Computed values

Q: What does r2SCAN+rVV10 give for pyrite-type PdAs₂(110) on cubic BAs(110)?
A: The d_min (film–substrate) is 2.03 angstrom and the interface dipole (ID) is -0.41 eV.